DFT results

Ba replacing Ca in triclinic CaGe2O5 (space group P-1) (1 in every 4 substituted) was studied in DD-RSH-CAM+SOC, where its calculated widest gap near the Fermi level equals 6.251 eV and its calculated gap between filled and empty levels equals 6.251 eV.